First-principles data

According to scalar-relativistic MP2, an isolated F⁰–Tc⁰ atom pair (lowest state identified, atoms colliding head-on, vs. initial relative kinetic energy) (remark: not checked against measurements) has a turning-point distance for a collision energy of 1 eV of 1.430 Å, a turning-point distance for a collision energy of 3 eV of 1.378 Å, a turning-point distance for a collision energy of 10 eV of 1.250 Å, a turning-point distance for a collision energy of 30 eV of 1.071 Å, a turning-point distance for a collision energy of 100 eV of 0.848 Å and a turning-point distance for a collision energy of 300 eV of 0.657 Å.

According to scalar-relativistic Hartree-Fock, an isolated Na⁰–Pd⁰ atom pair (lowest state identified, atoms colliding head-on, vs. initial relative kinetic energy) (remark: not checked against measurements) has a turning-point distance for a collision energy of 1000 eV of 0.4984 Å and a turning-point distance for a collision energy of 3000 eV of 0.3295 Å.

According to scalar-relativistic r2SCAN, an isolated Se⁰–Kr⁰ atom pair (lowest state identified, atoms colliding head-on, vs. initial relative kinetic energy) (remark: not checked against measurements) has a turning-point distance for a collision energy of 1 eV of 2.465 Å, a turning-point distance for a collision energy of 3 eV of 1.981 Å, a turning-point distance for a collision energy of 10 eV of 1.679 Å, a turning-point distance for a collision energy of 30 eV of 1.413 Å, a turning-point distance for a collision energy of 100 eV of 1.113 Å and a turning-point distance for a collision energy of 300 eV of 0.846 Å.

According to scalar-relativistic ωB97M-V, an isolated Si⁰–Sr⁰ atom pair (lowest state identified, atoms colliding head-on, vs. initial relative kinetic energy) (remark: not checked against measurements) has a turning-point distance for a collision energy of 1 eV of 2.204 Å, a turning-point distance for a collision energy of 3 eV of 1.939 Å, a turning-point distance for a collision energy of 10 eV of 1.619 Å, a turning-point distance for a collision energy of 30 eV of 1.337 Å, a turning-point distance for a collision energy of 100 eV of 1.037 Å and a turning-point distance for a collision energy of 300 eV of 0.750 Å.

At the scalar-relativistic MP2 level, an isolated pair of neutral Ni and Hf atoms (lowest electronic state found, head-on collision, by centre-of-mass energy) (remark: not checked against measurements; lacks spin-orbit coupling, which matters here; less sure, as one determinant describes the pair poorly; far from CCSD(T), as second order isn't enough) shows a turning-point distance for a collision energy of 1 eV of 1.559 Å, a turning-point distance for a collision energy of 3 eV of 1.515 Å and a turning-point distance for a collision energy of 10 eV of 1.406 Å.

According to scalar-relativistic r2SCAN, an isolated V⁰–Tc⁰ atom pair (lowest state identified, atoms colliding head-on, vs. initial relative kinetic energy) (remark: not checked against measurements; r2SCAN's free V atom has a configuration that isn't the lowest in CCSD(T); r2SCAN's free Tc atom has a configuration that isn't the lowest in CCSD(T)) has a turning-point distance for a collision energy of 1 eV of 1.467 Å, a turning-point distance for a collision energy of 3 eV of 1.426 Å, a turning-point distance for a collision energy of 10 eV of 1.330 Å, a turning-point distance for a collision energy of 30 eV of 1.189 Å and a turning-point distance for a collision energy of 100 eV of 0.988 Å.

According to scalar-relativistic ωB97M-V, an isolated pair of neutral S and Os atoms (lowest electronic state found, head-on collision, by centre-of-mass energy) (remark: not checked against measurements; lacks spin-orbit coupling, which matters here) has a turning-point distance for a collision energy of 1 eV of 1.631 Å, a turning-point distance for a collision energy of 3 eV of 1.576 Å, a turning-point distance for a collision energy of 10 eV of 1.453 Å, a turning-point distance for a collision energy of 30 eV of 1.280 Å and a turning-point distance for a collision energy of 100 eV of 1.046 Å.

According to scalar-relativistic ωB97M-V, an isolated Mg⁰–Cr⁰ atom pair (lowest state identified, atoms colliding head-on, vs. initial relative kinetic energy) (remark: not checked against measurements) has a turning-point distance for a collision energy of 1000 eV of 0.4224 Å and a turning-point distance for a collision energy of 3000 eV of 0.2727 Å.

At the scalar-relativistic LDA level, an isolated Ni⁰–Au⁰ atom pair (lowest state identified, atoms colliding head-on, vs. initial relative kinetic energy) (remark: not checked against measurements) shows a turning-point distance for a collision energy of 1000 eV of 0.656 Å and a turning-point distance for a collision energy of 3000 eV of 0.4824 Å.

At the scalar-relativistic MP2 level, an isolated pair of neutral Ar and Ag atoms (lowest electronic state found, head-on collision, by centre-of-mass energy) (remark: not checked against measurements) shows a turning-point distance for a collision energy of 1 eV of 2.216 Å, a turning-point distance for a collision energy of 3 eV of 1.914 Å, a turning-point distance for a collision energy of 10 eV of 1.612 Å, a turning-point distance for a collision energy of 30 eV of 1.341 Å, a turning-point distance for a collision energy of 100 eV of 1.045 Å and a turning-point distance for a collision energy of 300 eV of 0.809 Å.

According to scalar-relativistic MP2, an isolated pair of neutral Ar and K atoms (lowest electronic state found, head-on collision, by centre-of-mass energy) (remark: not checked against measurements) has a turning-point distance for a collision energy of 1000 eV of 0.4621 Å and a turning-point distance for a collision energy of 3000 eV of 0.2989 Å.

According to scalar-relativistic ωB97M-V, an isolated Co⁰–Zn⁰ atom pair (lowest state identified, atoms colliding head-on, vs. initial relative kinetic energy) (remark: not checked against measurements) has a turning-point distance for a collision energy of 1 eV of 1.965 Å, a turning-point distance for a collision energy of 3 eV of 1.758 Å, a turning-point distance for a collision energy of 10 eV of 1.495 Å, a turning-point distance for a collision energy of 30 eV of 1.241 Å, a turning-point distance for a collision energy of 100 eV of 0.977 Å and a turning-point distance for a collision energy of 300 eV of 0.753 Å.